Calculated properties

monoclinic HfPtSe4 (space group C2/m, No. 12) by PET-MAD-S 1.6 (machine-learned potential) (remark: doubtful: it includes the strain energy of another functional's geometry) => formation energy -0.89 eV/atom
MgO (space group Fm-3m) by DFT (PBEsol) => formation energy -2.82 eV/atom; vs measured: formation enthalpy = -143.84 kcal/mol (periclase)
tetragonal Ba3Si2 (space group P4_32_12, No. 96) by DFT (PBEsol) => formation energy -0.41 eV/atom
trigonal ordered Ge0.75Sn0.25 (space group P3m1, No. 156) by DFT (r2SCAN) (remark: doubtful: it includes the strain energy of another functional's geometry) => formation energy 0.07 eV/atom